Calculated properties

[binary-encounter-Bethe (BEB) theory on G0W0 levels//ωB97X-D3(BJ)] gaseous AsH2, name: arsenic dihydride (remark: not checked against measurements): ⟨σ_ion v⟩ for Maxwellian electrons at kT_e = 2 eV = 2.3e-16 m³/s, ⟨σ_ion v⟩ for Maxwellian electrons at kT_e = 3 eV = 1.7e-15 m³/s, ⟨σ_ion v⟩ for Maxwellian electrons at kT_e = 5 eV = 1e-14 m³/s, ⟨σ_ion v⟩ for Maxwellian electrons at kT_e = 10 eV = 4.5e-14 m³/s
[DFT (PBEsol)] cobalt (P63/mmc), one-dimensional strain normal to (11-20), laterally clamped (remark: past the first instability in PBEsol): d(Co–Co) (most elongated Co–Co bond, tensile strain ε = 12%) = 2.752 Å, d(Co–Co) (most elongated Co–Co bond, tensile strain ε = 15%) = 2.826 Å, d(Co–Co) (most elongated Co–Co bond, tensile strain ε = 18%) = 2.900 Å, d(Co–Co) (most elongated Co–Co bond, tensile strain ε = 21%) = 2.973 Å, d(Co–Co) (most elongated Co–Co bond, tensile strain ε = 24%) = 3.047 Å, d(Co–Co) (most elongated Co–Co bond, tensile strain ε = 27%) = 3.121 Å
[PBE0-D3(BJ)//ωB97X-D3(BJ)] reactant complex of the gas-phase ligand exchange Rh(acac)(cod) + AlH(CH3)2 → RhH(cod) + Al(acac)(CH3)2, singlet; acac: acetylacetonate, cod: 1,5-cyclooctadiene (remark: not checked against measurements): H(298 K) − ΣH(free reactants, 298 K) = -78.5 kJ/mol
[DFT-LDA] antipolar orthorhombic (Pbca) HfO2 with La on 12.5% of the cation sites and compensating vacancies on 3.12% of the O sites, with the dopants clustered on neighbouring sites, fully relaxed Hf28La4O62 supercell (remark: not checked against measurements; the polar phase is strongly distorted): total energy difference with respect to the polar Pca2_1 polymorph = -15.0 meV per formula unit
[optB88-vdW//rev-vdW-DF2] reaction W((CH3)3CN)2(N(CH3)2)2(g) + 3 H2(g) → W(s) + 4 HCN(g) + 8 CH4(g) (remark: this method missed its lab check, putting depositions too far uphill): reaction energy (electronic) = 2.71 eV, free energy of reaction, ΔGr, at 200 °C and a partial pressure of 1 bar for each gas = -3.53 eV, free energy of reaction, ΔGr, at 300 °C and a partial pressure of 1 bar for each gas = -4.75 eV, free energy of reaction, ΔGr, at 400 °C and a partial pressure of 1 bar for each gas = -5.95 eV
[HSE06 on r²SCAN+rVV10 geometries] heterobilayer of parallel GaSe-type AlSe stacked on SnS2 in the AbC BccB configuration, stacking notation starts at the bottom, capitals mark anions, common in-plane lattice imposed on the layers (remark: not checked against measurements): calculated band gap Eg = 1.4 eV
[r²SCAN+rVV10] rock-salt AlN doped with 8.33 at.% Sb (cation basis), fully relaxed, single Al44Sb4N48 SQS: average Bader charge per Al atom = 2.53 e, average Bader charge per Sb atom = 1.67 e, average Bader charge per N atom = -2.46 e
[HISS] hexagonal gallium nitride, manganese–fluorine complex (Mn_Ga–F_N), total spin moment of 4 μB in the 0 charge state and 5 μB in the -1 charge state (remark: one charge is never the lowest (negative U); may be a broken-symmetry spin state; it has rearranged away from the named sites; this method missed its lab check): charge-state transition level (1-/0) referenced to the VBM = 3.43 eV, charge-state transition level (1-/0) under the CBM = 0.62 eV
[HSE06 on r²SCAN geometries] InGaZnO4 in the amorphous state, O atom (bonded to 3 In and 1 Zn; 3.88 Å from the defect) at an O vacancy holding one H (charge -1; as H on metal; the missing O was bonded to 2 In and 2 Zn; nearest metals Zn at 1.8 Å, Zn at 2.0 Å, In at 2.1 Å, In at 2.6 Å and Zn at 3.8 Å) (remark: such values missed their lab check; a learned potential made the glass; it may ionize in a larger cell; metals trap two of the electrons, and in HSE06 such forms are almost never as stable as charge +1): ¹⁷O C_Q = -2.39 MHz
[RPBE//rev-vdW-DF2] elementary step *CH3CH2I → *CH2CH2I + *H on Ru(0001) in the presence of 1.9 adsorbed MeCp per nm², in-plane cell area 1.59 nm² (remark: the saddle is mainly another motion than the bond's breaking; further bonds break past the saddle; the top lies below the separated reactants or products): transition-state energy relative to the adsorbed reactant = 0.16 eV
[r2SCAN meta-GGA] amorphous In-Zn oxide (In:Zn = 1:2), In atom (bonded to 5 O; 3.60 Å from the defect) at interstitial H (charge -1; as H on metal; nearest metals Zn at 1.6 Å, In at 1.8 Å, Zn at 2.3 Å, Zn at 3.3 Å and In at 3.4 Å) (remark: not checked against measurements; a learned potential made the glass; usually not the lowest form at this charge; without the cell's charged background, about 0.2 eV higher per unit of positive charge; with the core hole its sign may differ): In 1s XPS binding energy shift (initial-state approximation) referenced to the mean of all In sites in the defect-free film = 0.01 eV, initial-state In 1s core-level shift (CLS) from the same atom's binding energy in the pristine structure = 0.08 eV
[r2SCAN meta-GGA] amorphous In-Ga-Zn oxide (In:Ga:Zn = 1:2:1), O atom (bonded to 1 In, 1 Ga and 1 Zn; 3.92 Å from the defect) at interstitial H (charge +1; as a hydroxyl; nearest metals Ga at 2.4 Å, Ga at 2.8 Å, Ga at 2.8 Å, Zn at 2.8 Å and Ga at 2.9 Å) (remark: not checked against measurements; a learned potential made the glass; includes a lasting rearrangement of the glass; without the cell's charged background, about 0.2 eV higher per unit of positive charge; with the core hole its sign may differ): O 1s XPS binding energy shift (initial-state approximation) referenced to the mean of all O sites in the defect-free film = -0.02 eV, initial-state O 1s core-level shift (CLS) from the same atom's binding energy in the pristine structure = 0.00 eV
[harmonic transition-state theory on r²SCAN+rVV10//rev-vdW-DF2] reaction Si3H8* → SiH3SiH2* + SiH3* on Si-terminated CoSi2(111) precovered with 2.7 Me-amd per nm², 1.49 nm² cell, Me-amd: N,N'-dimethylacetamidinate (remark: the same calculation in rev-vdW-DF2 missed its lab check on clean surfaces' barriers; the layer rearranges into a higher form than its reference, and a lower one may exist; the layer has a lower arrangement that the search missed; the barrier may be too high, as the path starts above the reactants' lowest state): log10 of the reverse rate coefficient in s⁻¹ per surface site at 300 °C, for unit coverages of the reacting species = -7.1
[r2SCAN meta-GGA] Al3Ni2 (P-3m1), migration of the sulfur interstitial, S kicks out a host Ni in its rest configuration, highest-energy saddle point for 3D diffusion, 5×Al around S, displaced host Ni: QTAIM atomic charge q(S) = -1.89 e, sulfur atomic volume V from Bader partitioning = 23.0 Å³
[LAK with a full core hole on r²SCAN geometries] a-In–Ga–Zn–O with cation ratio In:Ga:Zn = 2:1:1, O atom (neighbours Zn at 1.99 Å (which has 4 O), Zn at 2.02 Å (5 O), Zn at 2.06 Å (4 O), In at 2.22 Å (6 O)), quenched structure 6, no defects, broadening of 1 eV, energy axis shifted so the ZnO peak matches experiment (remark: such values missed their lab check; a learned potential made the glass): rising-edge energy at 0.25 Mb in the O K-edge absorption spectrum = 532.00 eV, spectral centroid Ec of the oxygen K-edge absorption in the range 528 to 548 eV = 538.44 eV, photon energy of the 1st of 3 absorption maxima at the oxygen K edge = 534.0 eV, energy position of oxygen K-edge XANES peak 2 of 3 = 537.5 eV, O K-edge absorption peak energy (3rd of 3 peaks) = 543.3 eV
[HSE06 on r²SCAN+rVV10 geometries] polar orthorhombic HfO2 (space group Pca2_1) with 6.25% of the cations replaced by Sc and 3.12% of the anions replaced by H, zero pressure, single Hf30Sc2O62H2 SQS realization, lowest switching path found with all atoms free to move independently, 32 f.u. (remark: not checked against measurements): switching barrier Eb = 59.6 meV per formula unit